Simulation summary

We ran DFT (r2SCAN) on Mo at an interstitial site in zircon-type ZrSiO₄ and found that its Bader charge on Mo for defect charge state q = +6 is 2.80 e, its Bader charge on Mo for defect charge state q = +5 is 2.51 e, its Bader charge on Mo for defect charge state q = +3 is 1.85 e, its Bader charge on Mo for defect charge state q = +2 is 1.51 e, its Bader charge on Mo for defect charge state q = +1 is 1.15 e and its Bader charge on Mo for defect charge state q = 0 is 0.75 e.